Q: What does PBEsol give for MgBe3C4N8 (space group I222)?
A: The enthalpy of mixing ΔH_mix from the I-4m2 end members BeCN2 and MgCN2 is -5.984 meV per atom.

Task: estimate the RPA@r2SCAN result for BeMgC2N4 (space group C222, no. 21) (remark: doubtful: it includes the strain energy of another functional's geometry).
Answer: enthalpy of mixing ΔH_mix from the I-4m2 end members BeCN2 and MgCN2 4.113 meV per atom